Calculated properties

α-cristobalite SiO2(101) with 4.9 single silanols per nm², gain peak (mostly the O-C stretch of CH3 bonded to O) in the infrared difference spectrum (after less before, reacting groups only, field normal to the surface, 20 cm-1 line width) of the step O-Hf(OMe)3* + H2O → O-Hf(OH)(OMe)2* + MeOH (earlier: Hf(OMe)4 monomer binds at O-H and loses OMe as MeOH), 1.6 nm² cell
functional: r2SCAN+rVV10
remark: not checked against measurements; the product may have lower forms
infrared intensity per cell of a single line as high as the gain peak: 13 km/mol

single Ru adatom on the Cu(100) surface whose outermost layer is one-quarter Sn
functional: r2SCAN+rVV10
remark: a lower site may have been missed; the adatom is metastable, as it's lower once it enters or rearranges the surface; the adatom is partly embedded, or the surface buckles under it; the added element's arrangement is assumed
energy change when the adatom swaps with a surface atom: -0.879 eV

an O vacancy with added H near the interface of HfO2/SiO2 on Si(001) (model 2), 0.8 Å into the amorphous SiO2 from interface 1, the upper (001) face of Si against SiO2
functional: TASK
remark: one site in one model; a metastable level in HSE06; the passivant doesn't stay bonded at the defect; includes a wider rearrangement of the stack; its depth differs with its charge; the same calculation in HSE06 missed its lab check
(0/-1) charge transition level above the Si VBM: 0.24 eV

gaseous BMe2(acac), name: (acetylacetonato)dimethylborane
functional: binary-encounter-Bethe (BEB) theory on G0W0 levels//ωB97X-D3(BJ)
remark: not checked against measurements
electron-impact TICS at 10 eV: 0.148 Å²
electron-impact TICS at 12 eV: 0.715 Å²
electron-impact TICS at 15 eV: 2.81 Å²
electron-impact TICS at 20 eV: 7.95 Å²
electron-impact TICS at 30 eV: 15.8 Å²
electron-impact TICS at 50 eV: 22.4 Å²

cubic boron phosphide, Bi_B
functional: DD-RSH-CAM
E_ZPL (electron capture, initial charge +2): 1.16 eV
relaxation energy E_rel (electron capture, initial charge +2): 0.09 eV
emission maximum assuming radiative electron capture by a center of charge +2: 1.07 eV
PL FWHM (300 K, electron capture, initial charge +2): 0.16 eV

single Mo atom on freestanding 1T-HfSe₂ monolayer with two Se vacancies at nearest sites on opposite faces
functional: RPBE on r2SCAN+rVV10 geometries
remark: not checked against measurements; may not be converged; the empty opening is metastable
energy barrier for passing through the monolayer from its lowest-energy site: 1.17 eV

hydroxylated anatase TiO2(001), with 4.7 terminal OH per nm², surface O atom (bonded to H and 2 Ti; 0.8 Å below the adsorbate-free surface's top heavy atom) beside intact adsorbed EtCOOH, coverage 0.78 per nm²
functional: r2SCAN ΔSCF on r2SCAN+rVV10 geometries
remark: the real surface's full reconstruction is left out
EB(O 1s) (adsorbate-free surface E_vac = 0, calibrated to one experimental line): 536.89 eV
O 1s chemical shift referenced to the substrate's own O 1s line: 1.24 eV
O 1s initial-state shift vs. the substrate line: -0.02 eV
O 1s final-state shift vs. the substrate line: 1.26 eV

short-circuited Ru(0001)/ZrO₂(111)/Ru(0001) capacitor with a polar Pca2_1 film, 6 cation planes thick, hcp Ru strained to fit the film, abrupt single-domain model, polarization counted from cubic fluorite, polarized from bottom to top, with one O vacancy just under cation plane 6 from the bottom (by its place in the cubic fluorite), on a site that is fourfold in the bulk, one per 46 Å², neutral cell
functional: LDA on r2SCAN+rVV10 geometries
remark: not checked against measurements; includes a slide or shear of the stack; includes the electrode's rearranging
vacancy formation energy E_f (O₂ reference at 0 K, no correction): 5.65 eV